When electrons in the conduction band of RbMnO4 (Pnma) is calculated with r2SCAN + SOC (remark: The electrons are so heavy that they may hop rather than move in bands, which the calculation assumes), the S at carrier concentration 1e+18 cm⁻³ and T = 900 K is -854 uV/K, the S at carrier concentration 1e+19 cm⁻³ and T = 900 K is -656 uV/K, the S at carrier concentration 1e+20 cm⁻³ and T = 900 K is -457 uV/K and the S at carrier concentration 1e+21 cm⁻³ and T = 900 K is -259 uV/K. When holes in RbAu(SeO4)2 (C2/m) is calculated with r2SCAN + SOC (remark: The holes are so heavy that they may hop rather than move in bands, which the calculation assumes), the S at carrier concentration 1e+18 cm⁻³ and T = 900 K is 801 uV/K, the S at carrier concentration 1e+19 cm⁻³ and T = 900 K is 603 uV/K, the S at carrier concentration 1e+20 cm⁻³ and T = 900 K is 404 uV/K and the S at carrier concentration 1e+21 cm⁻³ and T = 900 K is 199 uV/K. We ran HSE06 + SOC on electrons in the conduction band of sulfoapatite Ba10(PO4)6S and found that its S at carrier concentration 1e+18 cm⁻³ and T = 900 K is -659 uV/K, its S at carrier concentration 1e+19 cm⁻³ and T = 900 K is -461 uV/K, its S at carrier concentration 1e+20 cm⁻³ and T = 900 K is -264 uV/K and its S at carrier concentration 1e+21 cm⁻³ and T = 900 K is -63 uV/K. We ran HSE06 on electrons in the conduction band of BaSmCuS3 (Cmcm) and found that its S at carrier concentration 1e+18 cm⁻³ and T = 900 K is -568 uV/K, its S at carrier concentration 1e+19 cm⁻³ and T = 900 K is -370 uV/K and its S at carrier concentration 1e+20 cm⁻³ and T = 900 K is -184 uV/K. When electrons in the conduction band of half-Heusler HfIrSb (F-43m) is calculated with HSE06 + SOC, the S at carrier concentration 1e+18 cm⁻³ and T = 900 K is -538 uV/K, the S at carrier concentration 1e+19 cm⁻³ and T = 900 K is -346 uV/K, the S at carrier concentration 1e+20 cm⁻³ and T = 900 K is -198 uV/K and the S at carrier concentration 1e+21 cm⁻³ and T = 900 K is -164 uV/K. We ran HSE06 + SOC on holes in Li5TaO5 (C2/m) and found that its S at carrier concentration 1e+18 cm⁻³ and T = 900 K is 860 uV/K, its S at carrier concentration 1e+19 cm⁻³ and T = 900 K is 661 uV/K, its S at carrier concentration 1e+20 cm⁻³ and T = 900 K is 463 uV/K and its S at carrier concentration 1e+21 cm⁻³ and T = 900 K is 267 uV/K. When holes in AgCu2NbSe4 (P-42m) is calculated with r2SCAN + SOC, the S at carrier concentration 1e+18 cm⁻³ and T = 900 K is 702 uV/K, the S at carrier concentration 1e+19 cm⁻³ and T = 900 K is 506 uV/K, the S at carrier concentration 1e+20 cm⁻³ and T = 900 K is 312 uV/K and the S at carrier concentration 1e+21 cm⁻³ and T = 900 K is 143 uV/K. We ran HSE06 + SOC on electrons in Bi2OF4 (C2/c) and found that its S at carrier concentration 1e+18 cm⁻³ and T = 900 K is -740 uV/K, its S at carrier concentration 1e+19 cm⁻³ and T = 900 K is -542 uV/K, its S at carrier concentration 1e+20 cm⁻³ and T = 900 K is -344 uV/K and its S at carrier concentration 1e+21 cm⁻³ and T = 900 K is -152 uV/K. When holes in Sr2CaV2O8 (R-3m) is calculated with HSE06 + SOC, the S at carrier concentration 1e+18 cm⁻³ and T = 900 K is 843 uV/K, the S at carrier concentration 1e+19 cm⁻³ and T = 900 K is 644 uV/K, the S at carrier concentration 1e+20 cm⁻³ and T = 900 K is 446 uV/K and the S at carrier concentration 1e+21 cm⁻³ and T = 900 K is 250 uV/K. When holes in ZnBeSe2 (Cm) is calculated with r2SCAN + SOC, the S at carrier concentration 1e+18 cm⁻³ and T = 900 K is 654 uV/K, the S at carrier concentration 1e+19 cm⁻³ and T = 900 K is 456 uV/K, the S at carrier concentration 1e+20 cm⁻³ and T = 900 K is 270 uV/K and the S at carrier concentration 1e+21 cm⁻³ and T = 900 K is 122 uV/K. We ran HSE06 + SOC on holes in ScF3 (P6/mmm) and found that its S at carrier concentration 1e+18 cm⁻³ and T = 900 K is 868 uV/K, its S at carrier concentration 1e+19 cm⁻³ and T = 900 K is 670 uV/K, its S at carrier concentration 1e+20 cm⁻³ and T = 900 K is 472 uV/K and its S at carrier concentration 1e+21 cm⁻³ and T = 900 K is 273 uV/K. When holes in Ag2GaAlO4 (I-4) is calculated with HSE06 + SOC, the S at carrier concentration 1e+18 cm⁻³ and T = 900 K is 861 uV/K, the S at carrier concentration 1e+19 cm⁻³ and T = 900 K is 663 uV/K, the S at carrier concentration 1e+20 cm⁻³ and T = 900 K is 464 uV/K and the S at carrier concentration 1e+21 cm⁻³ and T = 900 K is 266 uV/K.